Relaxed structures from a DFT study of interstitial Mo at the 90° Shockley partial in Si (Fd-3m)

They can include metastable forms and reference structures, such as a clean host or a free molecule. Learned potentials proposed many of the starting structures, and made any amorphous part.

The defect in the dipole's cell (MoSi576, charge +1, net moment 1 μB), relaxed in r2SCAN:
577
Lattice="18.8433 -18.9121 -0.0004 21.0148 18.9121 -0.0003 0 0 15.3992" pbc="T T T"
Si 16.462 -12.99 0.046
Si 23.083 -12.991 0.044
Si 18.676 -12.201 0.04
Si 25.256 -12.158 0.035
Si 11.932 -9.844 0.031
Si 14.171 -9.045 -0.001
Si 9.706 -5.782 0.046
Si 30.731 5.792 0.038
Si 32.957 6.67 0.044
Si 26.256 9.071 0.001
Si 21.785 9.851 -0.001
Si 28.495 9.87 0.028
Si 15.169 12.169 0.037
Si 21.753 12.211 0.043
Si 17.342 13.001 0.046
Si 21.007 -16.151 0.106
Si 16.557 -15.349 0.097
Si 7.474 -6.644 0.051
Si 9.696 -3.366 0.068
Si 31.782 -2.889 0.128
Si 5.066 -2.746 0.111
Si 35.361 2.756 0.112
Si 8.647 2.898 0.128
Si 30.736 3.384 0.077
Si 4.34 3.568 0.104
Si 23.969 12.997 0.053
Si 17.242 15.354 0.104
Si 23.871 15.359 0.098
Si 19.419 16.161 0.107
Si 37.947 -0.394 0.199
Si 2.48 0.403 0.199
Si 4.738 -0.39 0.265
Si 35.69 0.401 0.264
Si 31.347 -0.609 0.532
Si 9.09 0.62 0.534
Si 29.075 -0.633 1.395
Si 11.36 0.629 1.422
Si 15.743 -0.395 1.687
Si 22.412 -0.383 1.747
Si 18.005 0.394 1.748
Si 24.674 0.412 1.682
Si 26.369 -5.927 1.838
Si 26.428 -3.588 1.797
Si 13.149 -3.47 1.822
Si 19.899 -3.54 1.822
Si 28.645 -2.91 1.781
Si 15.449 -2.74 1.815
Si 22.135 -2.735 1.81
Si 18.282 2.743 1.811
Si 24.979 2.764 1.835
Si 11.776 2.911 1.782
Si 20.518 3.549 1.822
Si 27.275 3.505 1.836
Si 13.991 3.596 1.799
Si 14.052 5.935 1.839
Si 27.316 5.939 1.798
Si 15.297 -9.836 1.927
Si 21.946 -9.844 1.916
Si 28.52 -9.797 1.862
Si 17.529 -9.053 1.916
Si 24.143 -9.038 1.904
Si 30.738 -6.786 1.858
Si 17.56 -6.69 1.873
Si 24.163 -6.695 1.861
Si 19.793 -5.9 1.863
Si 13.087 -5.85 1.877
Si 20.627 5.908 1.864
Si 16.258 6.704 1.862
Si 22.859 6.702 1.875
Si 29.593 6.682 1.909
Si 9.686 6.799 1.858
Si 16.281 9.047 1.905
Si 22.898 9.064 1.92
Si 11.904 9.809 1.863
Si 25.13 9.845 1.935
Si 18.476 9.854 1.917
Si 17.695 -16.143 2.03
Si 19.892 -15.349 2.023
Si 13.109 -13.022 1.962
Si 19.787 -12.994 1.972
Si 15.331 -12.206 1.965
Si 21.985 -12.198 1.963
Si 10.817 -9.015 1.955
Si 10.829 -6.611 1.96
Si 32.917 -5.981 1.967
Si 6.317 -5.879 1.982
Si 32.858 -3.65 2.043
Si 6.244 -3.508 2.023
Si 34.987 -2.759 2.039
Si 8.466 -2.645 2.03
Si 31.957 2.668 2.036
Si 5.438 2.769 2.039
Si 34.184 3.52 2.024
Si 7.567 3.661 2.041
Si 7.508 5.993 1.966
Si 29.605 9.069 1.964
Si 18.441 12.208 1.964
Si 25.108 12.22 1.973
Si 20.638 13.003 1.973
Si 20.534 15.359 2.024
Si 22.731 16.152 2.03
Si 1.41 -0.4 2.118
Si 39.016 0.409 2.118
Si 34.623 -0.411 2.213
Si 5.805 0.423 2.213
Si 8.085 -0.308 2.394
Si 32.343 0.326 2.396
Si 12.374 -0.302 3.417
Si 28.019 0.259 3.375
Si 25.725 -0.411 3.585
Si 14.668 0.406 3.587
Si 29.651 -3.743 3.735
Si 16.55 -3.539 3.746
Si 23.193 -3.537 3.739
Si 18.812 -2.752 3.743
Si 25.413 -2.754 3.715
Si 12.026 -2.643 3.739
Si 19.079 -0.402 3.679
Si 21.334 0.405 3.68
Si 14.996 2.749 3.716
Si 21.597 2.755 3.745
Si 17.219 3.539 3.74
Si 10.773 3.759 3.733
Si 18.638 -9.843 3.847
Si 25.226 -9.823 3.834
Si 20.852 -9.051 3.836
Si 14.173 -9.047 3.849
Si 27.422 -9.048 3.789
Si 14.197 -6.665 3.807
Si 20.881 -6.693 3.793
Si 27.425 -6.727 3.769
Si 29.644 -6.05 3.771
Si 16.453 -5.902 3.793
Si 23.095 -5.892 3.782
Si 28.435 2.552 3.813
Si 23.854 3.543 3.751
Mo 28.46 5.034 3.814
Si 17.322 5.895 3.782
Si 23.965 5.897 3.79
Si 10.779 6.064 3.771
Si 12.998 6.74 3.769
Si 19.536 6.7 3.793
Si 26.206 6.689 3.783
Si 13.002 9.06 3.789
Si 19.569 9.058 3.836
Si 15.198 9.835 3.835
Si 21.784 9.852 3.848
Si 16.556 -15.35 3.947
Si 16.458 -12.991 3.899
Si 23.083 -12.991 3.894
Si 18.673 -12.202 3.891
Si 25.256 -12.158 3.885
Si 11.927 -9.836 3.88
Si 7.475 -6.636 3.904
Si 9.709 -5.78 3.898
Si 9.696 -3.365 3.919
Si 30.772 5.829 3.899
Si 32.993 6.673 3.886
Si 26.271 9.066 3.857
Si 28.495 9.883 3.885
Si 15.169 12.168 3.886
Si 21.753 12.212 3.892
Si 17.342 13.002 3.895
Si 23.968 13 3.901
Si 23.87 15.36 3.947
Si 21.007 -16.151 3.956
Si 31.777 -2.879 3.978
Si 5.066 -2.745 3.962
Si 37.946 -0.394 4.049
Si 2.48 0.403 4.049
Si 35.359 2.755 3.964
Si 8.647 2.898 3.978
Si 30.73 3.318 3.951
Si 4.34 3.568 3.954
Si 17.242 15.354 3.954
Si 19.419 16.161 3.957
Si 4.738 -0.39 4.115
Si 35.688 0.4 4.116
Si 31.33 -0.598 4.381
Si 9.09 0.62 4.384
Si 29.06 -0.603 5.265
Si 11.36 0.629 5.272
Si 15.743 -0.395 5.536
Si 24.67 0.398 5.54
Si 26.429 -3.585 5.649
Si 28.64 -2.892 5.629
Si 22.409 -0.392 5.598
Si 18.005 0.394 5.598
Si 11.776 2.911 5.632
Si 13.99 3.596 5.649
Si 28.52 -9.797 5.711
Si 30.738 -6.787 5.707
Si 17.558 -6.692 5.723
Si 24.163 -6.694 5.712
Si 13.087 -5.852 5.728
Si 19.791 -5.902 5.713
Si 26.369 -5.925 5.689
Si 13.149 -3.471 5.672
Si 19.897 -3.543 5.672
Si 15.449 -2.741 5.665
Si 22.133 -2.74 5.662
Si 18.283 2.743 5.661
Si 24.955 2.745 5.662
Si 27.26 3.417 5.705
Si 20.518 3.549 5.675
Si 14.052 5.935 5.689
Si 20.629 5.908 5.711
Si 16.258 6.704 5.712
Si 22.862 6.702 5.718
Si 9.686 6.799 5.707
Si 11.903 9.809 5.712
Si 13.097 -13.022 5.84
Si 19.787 -12.994 5.822
Si 15.322 -12.206 5.817
Si 21.984 -12.198 5.813
Si 15.295 -9.837 5.78
Si 21.946 -9.844 5.766
Si 17.527 -9.054 5.766
Si 10.817 -9.02 5.81
Si 24.142 -9.038 5.754
Si 10.829 -6.614 5.81
Si 32.916 -5.98 5.815
Si 6.317 -5.879 5.836
Si 27.322 5.876 5.786
Si 7.507 5.993 5.816
Si 29.621 6.662 5.836
Si 16.281 9.047 5.755
Si 22.898 9.064 5.766
Si 29.607 9.056 5.801
Si 25.129 9.85 5.779
Si 18.476 9.854 5.766
Si 18.441 12.208 5.814
Si 25.107 12.222 5.82
Si 20.638 13.003 5.823
Si 17.696 -16.143 5.88
Si 19.892 -15.349 5.873
Si 32.857 -3.648 5.89
Si 6.244 -3.508 5.874
Si 34.987 -2.76 5.889
Si 8.466 -2.645 5.881
Si 31.967 2.662 5.911
Si 5.438 2.77 5.889
Si 34.187 3.521 5.879
Si 7.567 3.661 5.891
Si 20.534 15.359 5.874
Si 22.731 16.152 5.88
Si 1.41 -0.4 5.968
Si 39.016 0.409 5.967
Si 34.619 -0.414 6.064
Si 5.805 0.423 6.064
Si 8.085 -0.308 6.244
Si 32.337 0.317 6.247
Si 12.373 -0.303 7.266
Si 28.046 0.312 7.27
Si 25.752 -0.397 7.438
Si 14.668 0.406 7.437
Si 19.079 -0.402 7.529
Si 21.335 0.405 7.53
Si 27.422 -9.049 7.638
Si 20.883 -6.691 7.643
Si 27.424 -6.728 7.618
Si 29.642 -6.049 7.617
Si 16.452 -5.902 7.643
Si 23.098 -5.888 7.632
Si 29.648 -3.742 7.58
Si 16.55 -3.539 7.597
Si 23.2 -3.531 7.59
Si 18.812 -2.752 7.594
Si 25.422 -2.741 7.566
Si 12.025 -2.645 7.589
Si 28.414 2.646 7.616
Si 14.997 2.749 7.565
Si 21.604 2.755 7.595
Si 17.219 3.539 7.59
Si 23.866 3.54 7.601
Si 10.773 3.759 7.583
Si 17.323 5.895 7.631
Si 23.952 5.9 7.64
Si 10.779 6.064 7.62
Si 12.998 6.741 7.619
Si 19.538 6.699 7.642
Si 13.001 9.061 7.639
Si 16.457 -12.99 7.75
Si 23.083 -12.992 7.744
Si 18.672 -12.201 7.74
Si 25.256 -12.158 7.735
Si 11.93 -9.848 7.734
Si 18.638 -9.842 7.697
Si 25.225 -9.824 7.684
Si 14.169 -9.047 7.7
Si 20.853 -9.049 7.685
Si 14.198 -6.666 7.658
Si 9.707 -5.784 7.748
Si 26.201 6.684 7.691
Si 19.571 9.058 7.686
Si 26.258 9.07 7.699
Si 15.198 9.836 7.684
Si 21.785 9.851 7.697
Si 28.497 9.863 7.735
Si 15.168 12.169 7.735
Si 21.753 12.211 7.742
Si 17.341 13.001 7.745
Si 21.007 -16.152 7.806
Si 16.558 -15.349 7.798
Si 7.476 -6.649 7.753
Si 9.696 -3.368 7.768
Si 31.777 -2.889 7.829
Si 5.066 -2.745 7.812
Si 35.363 2.755 7.816
Si 8.647 2.898 7.828
Si 30.736 3.375 7.792
Si 4.34 3.568 7.803
Si 30.729 5.781 7.754
Si 32.952 6.665 7.754
Si 23.968 12.999 7.751
Si 17.242 15.353 7.804
Si 23.871 15.359 7.797
Si 19.418 16.161 7.806
Si 37.945 -0.394 7.898
Si 2.48 0.403 7.899
Si 4.738 -0.39 7.965
Si 35.687 0.399 7.965
Si 31.334 -0.612 8.238
Si 9.09 0.62 8.234
Si 29.064 -0.624 9.122
Si 11.36 0.629 9.122
Si 15.743 -0.396 9.386
Si 22.413 -0.388 9.448
Si 18.005 0.394 9.448
Si 24.675 0.402 9.388
Si 26.369 -5.925 9.539
Si 26.431 -3.586 9.499
Si 13.149 -3.472 9.522
Si 19.899 -3.542 9.522
Si 28.646 -2.903 9.483
Si 15.449 -2.741 9.515
Si 22.136 -2.737 9.511
Si 18.284 2.743 9.511
Si 24.975 2.746 9.519
Si 11.776 2.911 9.482
Si 20.52 3.548 9.524
Si 27.275 3.477 9.537
Si 13.991 3.596 9.499
Si 14.052 5.934 9.538
Si 15.295 -9.837 9.629
Si 21.946 -9.844 9.615
Si 28.52 -9.797 9.561
Si 17.527 -9.054 9.616
Si 24.142 -9.038 9.604
Si 30.736 -6.784 9.556
Si 17.559 -6.691 9.573
Si 24.164 -6.694 9.562
Si 13.086 -5.852 9.578
Si 19.792 -5.901 9.563
Si 20.627 5.907 9.563
Si 27.351 5.854 9.585
Si 16.258 6.704 9.56
Si 22.858 6.7 9.575
Si 9.686 6.799 9.557
Si 16.281 9.047 9.604
Si 22.897 9.063 9.617
Si 11.902 9.811 9.561
Si 25.128 9.848 9.633
Si 18.477 9.854 9.615
Si 17.696 -16.143 9.73
Si 19.893 -15.349 9.723
Si 13.097 -13.017 9.684
Si 19.787 -12.994 9.671
Si 15.322 -12.208 9.668
Si 21.984 -12.198 9.662
Si 10.817 -9.021 9.66
Si 10.828 -6.617 9.661
Si 32.916 -5.982 9.666
Si 6.318 -5.883 9.684
Si 32.858 -3.651 9.741
Si 6.245 -3.511 9.723
Si 34.987 -2.76 9.739
Si 8.466 -2.647 9.73
Si 31.968 2.655 9.746
Si 5.438 2.769 9.739
Si 34.186 3.524 9.727
Si 7.567 3.661 9.74
Si 7.508 5.993 9.666
Si 29.602 6.632 9.657
Si 29.614 9.037 9.658
Si 18.441 12.208 9.663
Si 25.107 12.22 9.67
Si 20.638 13.003 9.672
Si 20.534 15.358 9.723
Si 22.73 16.152 9.73
Si 1.41 -0.4 9.817
Si 39.016 0.409 9.816
Si 34.622 -0.414 9.914
Si 5.805 0.423 9.913
Si 8.085 -0.309 10.093
Si 32.342 0.317 10.096
Si 12.373 -0.303 11.116
Si 28.048 0.311 11.114
Si 25.754 -0.398 11.287
Si 14.668 0.406 11.287
Si 29.651 -3.746 11.435
Si 16.551 -3.538 11.446
Si 23.202 -3.53 11.439
Si 18.813 -2.751 11.443
Si 25.424 -2.741 11.416
Si 12.025 -2.645 11.439
Si 19.081 -0.4 11.379
Si 21.337 0.407 11.379
Si 14.997 2.749 11.415
Si 21.609 2.757 11.445
Si 17.22 3.539 11.44
Si 23.871 3.545 11.449
Si 10.773 3.758 11.432
Si 18.639 -9.841 11.546
Si 25.225 -9.824 11.534
Si 14.171 -9.046 11.549
Si 20.854 -9.048 11.535
Si 27.422 -9.049 11.488
Si 14.199 -6.665 11.507
Si 20.884 -6.69 11.493
Si 27.424 -6.728 11.468
Si 29.643 -6.052 11.471
Si 16.453 -5.901 11.493
Si 23.099 -5.887 11.482
Si 28.404 2.649 11.453
Si 17.32 5.895 11.481
Si 23.97 5.907 11.492
Si 10.779 6.063 11.47
Si 12.998 6.74 11.468
Si 19.534 6.699 11.491
Si 26.223 6.678 11.501
Si 13.001 9.061 11.488
Si 19.569 9.058 11.536
Si 15.198 9.834 11.534
Si 21.784 9.851 11.546
Si 16.558 -15.349 11.647
Si 16.459 -12.989 11.599
Si 23.083 -12.992 11.593
Si 18.674 -12.201 11.59
Si 25.255 -12.158 11.584
Si 11.933 -9.847 11.582
Si 7.476 -6.652 11.602
Si 9.706 -5.784 11.597
Si 9.696 -3.368 11.618
Si 30.732 3.381 11.628
Si 30.726 5.796 11.594
Si 32.954 6.667 11.6
Si 26.259 9.059 11.551
Si 28.497 9.861 11.582
Si 15.169 12.167 11.585
Si 21.753 12.212 11.592
Si 17.342 13.001 11.595
Si 23.968 12.998 11.6
Si 23.871 15.359 11.647
Si 21.007 -16.152 11.656
Si 31.777 -2.887 11.679
Si 5.066 -2.746 11.661
Si 37.947 -0.394 11.748
Si 2.48 0.403 11.748
Si 35.363 2.756 11.663
Si 8.647 2.898 11.677
Si 4.34 3.568 11.653
Si 17.243 15.353 11.653
Si 19.419 16.161 11.656
Si 4.738 -0.39 11.814
Si 35.69 0.401 11.814
Si 31.336 -0.609 12.085
Si 9.09 0.62 12.083
Si 29.064 -0.615 12.969
Si 11.36 0.629 12.971
Si 15.743 -0.395 13.236
Si 24.676 0.403 13.235
Si 26.432 -3.584 13.349
Si 28.647 -2.897 13.334
Si 22.413 -0.387 13.297
Si 18.006 0.395 13.297
Si 11.776 2.911 13.331
Si 13.99 3.597 13.348
Si 28.52 -9.797 13.411
Si 30.739 -6.789 13.406
Si 17.56 -6.691 13.422
Si 24.164 -6.693 13.411
Si 13.086 -5.851 13.427
Si 19.793 -5.9 13.413
Si 26.37 -5.923 13.389
Si 13.149 -3.471 13.371
Si 19.899 -3.541 13.372
Si 15.449 -2.74 13.365
Si 22.135 -2.736 13.36
Si 18.286 2.743 13.361
Si 24.976 2.747 13.37
Si 20.523 3.548 13.373
Si 27.277 3.474 13.386
Si 14.052 5.935 13.389
Si 20.623 5.907 13.411
Si 27.355 5.852 13.407
Si 16.258 6.704 13.412
Si 22.853 6.702 13.414
Si 9.686 6.798 13.407
Si 11.904 9.807 13.411
Si 13.098 -13.016 13.528
Si 19.789 -12.993 13.521
Si 15.324 -12.207 13.517
Si 21.986 -12.198 13.512
Si 15.296 -9.837 13.478
Si 21.947 -9.844 13.465
Si 17.528 -9.053 13.466
Si 10.817 -9.02 13.507
Si 24.143 -9.037 13.454
Si 10.829 -6.616 13.509
Si 32.917 -5.984 13.515
Si 6.317 -5.881 13.531
Si 7.507 5.992 13.516
Si 29.605 6.635 13.505
Si 16.281 9.047 13.455
Si 29.614 9.039 13.509
Si 22.896 9.064 13.467
Si 18.477 9.854 13.466
Si 25.126 9.85 13.475
Si 18.441 12.208 13.514
Si 25.107 12.222 13.52
Si 20.638 13.003 13.523
Si 17.696 -16.143 13.58
Si 19.893 -15.349 13.573
Si 32.86 -3.652 13.589
Si 6.244 -3.509 13.572
Si 34.988 -2.76 13.588
Si 8.465 -2.646 13.579
Si 31.965 2.659 13.587
Si 5.438 2.769 13.589
Si 34.185 3.524 13.574
Si 7.567 3.661 13.59
Si 20.534 15.358 13.573
Si 22.731 16.151 13.58
Si 1.411 -0.4 13.667
Si 39.017 0.409 13.666
Si 34.624 -0.413 13.762
Si 5.805 0.423 13.763
Si 8.085 -0.309 13.943
Si 32.345 0.321 13.941
Si 12.374 -0.303 14.966
Si 28.044 0.319 14.963
Si 25.752 -0.393 15.136
Si 14.668 0.406 15.136
Si 19.079 -0.401 15.229
Si 21.335 0.406 15.227
Si 27.422 -9.049 15.338
Si 20.884 -6.69 15.342
Si 27.425 -6.729 15.317
Si 29.645 -6.054 15.319
Si 16.453 -5.901 15.342
Si 23.098 -5.887 15.331
Si 29.655 -3.749 15.28
Si 16.551 -3.538 15.296
Si 23.201 -3.53 15.289
Si 18.812 -2.752 15.292
Si 25.422 -2.739 15.265
Si 12.025 -2.644 15.288
Si 14.996 2.749 15.264
Si 28.413 2.664 15.316
Si 21.608 2.756 15.297
Si 17.219 3.539 15.289
Si 23.872 3.541 15.3
Si 10.773 3.759 15.282
Si 17.322 5.895 15.332
Si 23.945 5.901 15.339
Si 10.779 6.064 15.32
Si 12.998 6.74 15.318
Si 19.537 6.7 15.342
Si 26.186 6.688 15.287
Si 13.001 9.06 15.339
Si 18.639 -9.841 15.396
Si 25.226 -9.824 15.383
Si 20.854 -9.048 15.385
Si 14.199 -6.664 15.356
Si 19.57 9.058 15.386
Si 15.198 9.835 15.384
